## tetragonal Fe3Co4Al(113) [#123]
RPBE results
γ_surf: 2.2 J/m^2

## monoclinic Zn16AsSe15(041) [#8]
r2SCAN results
γ_surf: 0.4 J/m^2

## hexagonal SrIn2As2(10-11) [#194]
r2SCAN results
γ_surf: 0.7 J/m^2

## MnV2O4 [I41/amd], (121) surface
r2SCAN results
remark: may be polar
γ_surf: 1.5 J/m^2

## La3B2N3 [P2/m], (001) surface
r2SCAN results
γ_surf: 0.9 J/m^2

## Mg2RhCu3 [R-3m], (02-21) surface
r2SCAN results
γ_surf: 1.5 J/m^2

## monoclinic bismuth(III) selenite(10-1) [#14]
r2SCAN results
γ_surf: 0.2 J/m^2

## A15 Mo3Al [Pm-3n], (210) surface
r2SCAN results
γ_surf: 3.0 J/m^2

## triclinic In4Sn3O12(10-4) [#2]
r2SCAN results
γ_surf: 1.0 J/m^2

## Ti6Mn5Al [Immm], (010) surface
r2SCAN results
γ_surf: 1.7 J/m^2

## tetragonal ZnIn2SnP4(116) [#82]
r2SCAN+rVV10 results
remark: may be polar
γ_surf: 1.1 J/m^2

## rhombohedral TlYTe2(10-14) [#166]
r2SCAN+rVV10 results
γ_surf: 0.4 J/m^2

## Mg4Al3Ru(HPO4)4(PO4)4·8H2O [P1], (01-1) surface
r2SCAN results
remark: may be polar
γ_surf: 0.8 J/m^2

## Mg2Ir5SiB2 [P4/mbm], (210) surface
r2SCAN results
γ_surf: 2.3 J/m^2

## orthorhombic K2Cu2SnTe4(112) [#72]
r2SCAN+rVV10 results
γ_surf: 0.3 J/m^2

## Ag2MgGeSe4 [I-4], (110) surface
r2SCAN results
γ_surf: 0.5 J/m^2